Simulation summary

formula & symmetry & method & result \\
\hline
Ti4Sn2BN & P-3m1 & DFT (r2SCAN) & volume 15.2 Å^3/atom \\
orthorhombic Rh8SbTe2 & #71 & DFT (r2SCAN) & interband contribution to ε2 at 0.5 eV 55; interband contribution to ε2 at 0.75 eV 44; interband contribution to ε2 at 1 eV 49; interband contribution to ε2 at 1.25 eV 49; interband contribution to ε2 at 1.5 eV 45; interband contribution to ε2 at 2 eV 31 \\
orthorhombic Ni-Ag-In compound NiAgIn & #63 & DFT (r2SCAN) & heat of formation -0.04 eV/atom \\
monoclinic magnesium nickel oxide Mg5NiO6 & #12 & r2SCAN+U & average electron effective mass 34.00 m0 \\
rhombohedral ordered TiSe0.5S1.5 & #166 & r2SCAN+rVV10 & EFG tensor eigenvalue Vzz for Se -2.68 ×10²¹ V/m²; Se quadrupolar asymmetry parameter ηQ 0.00; EFG tensor eigenvalue Vzz for S -1.76 ×10²¹ V/m²; S quadrupolar asymmetry parameter ηQ 0.21; S quadrupolar coupling constant CQ (absolute value) 2.95 MHz; highest nuclear quadrupole resonance frequency of sulfur 1.49 MHz \\
monoclinic Mn-Rh-Pt compound MnRh2Pt3 & #15 & DFT (r2SCAN) & magnetic moment 0.00 Bohr magnetons per atom \\
Na2AsH & I4mm & r2SCAN shifted to the HSE06 gap & computed absorption threshold measured from the band-gap energy 0.02 eV; direct absorption edge (α = 10 μm⁻¹) 2.80 eV; direct absorption coefficient at 589 nm 4.3 per μm; ideal PCE at 0.5 μm absorber thickness (direct transitions only) 27.3 % \\
Mg3Cu7Si4 & C2/m & DFT (r2SCAN) & avg. Bader charge (Mg) 1.64 e; avg. Bader charge (Cu) -0.42 e; avg. Bader charge (Si) -0.49 e \\